First-principles data

one Au atom on a free-standing trigonal-prismatic (1H) WS2 monolayer missing two adjacent S atoms from its upper face / r2SCAN+rVV10 (remark: this method missed its lab check) / binding energy (at its deepest site, against the free atom, positive if bound): 3.16 eV / energy relative to the free atom (at the transition state for passing through): 2.54 eV / energy relative to bulk Au (at its deepest site): 0.65 eV / energy relative to bulk Au (at the transition state for passing through): 6.36 eV / energy relative to an adatom on the pristine sheet (at its deepest site): -2.20 eV / energy relative to an adatom on the pristine sheet (at the transition state for passing through): 3.51 eV
H at the Σ5 (001) twist grain boundary in bcc Mo, most stable site, one solute atom per 0.99 nm² / r2SCAN / shortest H-Mo distance from the solute: 2.06 Å / Bader charge of the H solute: -0.46 e / Voronoi volume of the H solute: 9.8 Å³
S substituting for Ti at the coincidence interface of C54 TiSi2(001) with Ta-terminated WC-type TaN(0001), most stable site, one solute atom per 1.38 nm², matched at 7:19 surface cells, rotated by 4.2°, TaN strained by -1.2% and -1.8%, with a the shortest axis and c the longest / r2SCAN (remark: an idealized interface, with no sites tried inside the TaN; the host has moments that may be an artifact) / shortest S-Ta distance from the solute: 2.33 Å / shortest S-Si distance from the solute: 2.59 Å / shortest S-N distance from the solute: 3.21 Å / Bader charge of the S solute: -1.09 e / Voronoi volume of the S solute: 17.1 Å³
gas-phase dissociative ionization e⁻ + Zr(allyl)Cl3 → ZrCl3⁺ + allyl + 2 e⁻ / PBE0-D3(BJ)//ωB97X-D3(BJ) (remark: not checked against measurements) / thermochemical threshold energy at 0 K: 10.49 eV
gaseous Si(NH2)(NMe2), name: amido(dimethylamido)silicon / ωB97X-D3(BJ) / zero-point energy: 2.984 eV
NH3/Mo5Si3(110) (Si-terminated) / r2SCAN+rVV10//rev-vdW-DF2 (remark: the same calculation in rev-vdW-DF2 missed its lab check) / adsorption energy (negative if bound): -1.01 eV
bare Si(100) slab with p(2×2) dimer buckling, etch step Br2(g) → 2 Br (each on 1 Si) (Br2 breaking its Br-Br bond), cell area 1.18 nm² / HSE06-D3(BJ)//r2SCAN+rVV10 (remark: not checked against measurements) / reaction energy (from the separated reactants to the product): -4.98 eV
bare Ru(0001), reaction [C4H9S]* + HfCp(OMe)3 → OMe* + [C4H9S]Hf(C5H5)(OMe)2 (HfCp(OMe)3 = (cyclopentadienyl)trimethoxohafnium) at a full inhibitor layer of butanethiol (bound by BuSH → C4H9S* + ½ H2; 5.7 per nm²), less one molecule per cell,, 1.57 nm² cell / optB88-vdW//r2SCAN+rVV10 (remark: not checked against measurements; from a constrained structure, not a true saddle; the true top may be higher) / transition-state energy (relative to the separated reactants): 2.47 eV / activation barrier (from the adsorbed state): 3.40 eV